Calculated properties

compound  space group  functional  remark  result
trigonal tellurium  P3121  r2SCAN+rVV10 and r2SCAN  signs depend on the cell's orientation  piezoelectric coefficient e11 -1.06 C m⁻²; piezoelectric coefficient e14 -0.29 C m⁻²
copper zinc silicon selenide  I-4  DFT (r2SCAN)  signs depend on the cell's orientation  piezoelectric coefficient e14 -0.06 C m⁻²; piezoelectric coefficient e15 0.00 C m⁻²; piezoelectric coefficient e31 -0.03 C m⁻²; piezoelectric coefficient e36 -0.01 C m⁻²
HfW2O8  P213  DFT (r2SCAN)  signs depend on the cell's orientation  piezoelectric coefficient e14 0.17 C m⁻²
Zn4TeSe2S  I-42m  DFT (r2SCAN)  signs depend on the cell's orientation  piezoelectric coefficient e14 -0.01 C m⁻²; piezoelectric coefficient e36 -0.02 C m⁻²